DFT results

r²SCAN + SOC run on BaSc2(SeO3)4 [P-1, triclinic] finished: spin splitting ΔEVB = 0.00 meV, spin-splitting coefficient αVB = 0.00 eV Å, SOC-induced conduction-band spin splitting = 0.00 meV, conduction-band spin-splitting coefficient α = 0.00 eV Å